According to rev-vdW-DF2, Al(N(CH3)3) adsorbed on Rh(111) precovered with 9.9 AlCl per nm² (slab cell with a surface area of 1.01 nm²) (remark: an adsorbed state may be short-lived) has an aluminum–nitrogen bond length in the adsorbate of 2.11 angstrom and a longest carbon-nitrogen bond length in the adsorbate of 1.50 angstrom.

At the rev-vdW-DF2 level, AlH3(N(CH3)3) adsorbed on Al-terminated RuAl(100) precovered with 16.7 O per nm² (1.07 nm² cell) (remark: the surface itself rearranges; the layer rearranges into a lower form than its reference; an adsorbed state may be short-lived; it may split as it lands; the layer has a lower arrangement that the search missed) shows an aluminum–nitrogen bond length in the adsorbate of 2.06 angstrom, a carbon–nitrogen bond length in the adsorbate of 1.48 angstrom and an aluminum–hydrogen bond length in the adsorbate of 1.61 angstrom.